Simulation summary

compound; space group; system; functional; formation enthalpy [eV]
Dy₂Hf₂O₇ pyrochlore; -; V_O⁰, O-rich; r2SCAN meta-GGA; 4.69
CaSb₂Te₄; R3̄m; V_Sb⁰, Sb-rich; r2SCAN+rVV10; 1.49
HgScHf₂N₂; P6₃/mmc; V_N⁰, N-rich; r2SCAN meta-GGA; 4.63
Li2Sr2AgAsTe2; P63/mmc; neutral Te vacancy, Te-rich; r2SCAN+rVV10; 4.48